Calculated properties

At the r²SCAN shifted to the HSE06 gap level, HoHSe [P-6m2] shows a refractive index n (λ → ∞) of 2.74, an ε_inf of 7.51, a real part of the complex refractive index at 589 nm of 2.94, a birefringence in the long-wavelength limit of 0.030, a refractive-index anisotropy at 589 nm of 0.003 and a direct-transition absorption onset at α = 1 × 10⁴ cm⁻¹ of 2.74 eV. According to r²SCAN+U shifted to the HSE06 gap, ZnNiVO4 [Imma] has a refractive index n (λ → ∞) of 2.22, an ε_inf of 4.92, a real part of the complex refractive index at 589 nm of 2.34, a birefringence in the long-wavelength limit of 0.276, a refractive-index anisotropy at 589 nm of 0.358 and a direct-transition absorption onset at α = 1 × 10⁴ cm⁻¹ of 2.77 eV. At the r²SCAN shifted to the HSE06 gap level, Na2Sc2ZrS6 [C2/m] shows a refractive index n (λ → ∞) of 2.42, an ε_inf of 5.84, a real part of the complex refractive index at 589 nm of 2.61, a birefringence in the long-wavelength limit of 0.250, a refractive-index anisotropy at 589 nm of 0.351 and a direct-transition absorption onset at α = 1 × 10⁴ cm⁻¹ of 3.15 eV. At the r²SCAN+rVV10 shifted to the HSE06 gap level, CsCeGeSe4 [P21] shows a refractive index n (λ → ∞) of 2.21, an ε_inf of 4.90, a real part of the complex refractive index at 589 nm of 2.31, a birefringence in the long-wavelength limit of 0.099, a refractive-index anisotropy at 589 nm of 0.127 and a direct-transition absorption onset at α = 1 × 10⁴ cm⁻¹ of 2.67 eV. At the r²SCAN+U shifted to the HSE06 gap level, La5V2O12 [C2] shows a refractive index n (λ → ∞) of 2.07, an ε_inf of 4.28, a real part of the complex refractive index at 589 nm of 2.13, a birefringence in the long-wavelength limit of 0.132, a refractive-index anisotropy at 589 nm of 0.152 and an Abbe's number of 22. At the r²SCAN shifted to the HSE06 gap level, Na3YCr2S6 [C2/m] shows a refractive index n (λ → ∞) of 2.42, an ε_inf of 5.87, a real part of the complex refractive index at 589 nm of 2.62, a birefringence in the long-wavelength limit of 0.201, a refractive-index anisotropy at 589 nm of 0.286 and an Abbe's number of 7.7. According to r²SCAN+rVV10 shifted to the HSE06 gap, Tl6O2Se [P31m] has a refractive index n (λ → ∞) of 3.32, an ε_inf of 11.0, a real part of the complex refractive index at 589 nm of 4.10, a birefringence in the long-wavelength limit of 0.141, a refractive-index anisotropy at 589 nm of 0.600 and a direct-transition absorption onset at α = 1 × 10⁴ cm⁻¹ of 1.48 eV. According to r²SCAN shifted to the HSE06 gap, CaGa2O(BO3)2 [R32] has a refractive index n (λ → ∞) of 1.58, an ε_inf of 2.49, a real part of the complex refractive index at 589 nm of 1.59, a birefringence in the long-wavelength limit of 0.025, a refractive-index anisotropy at 589 nm of 0.026 and an Abbe's number of 60.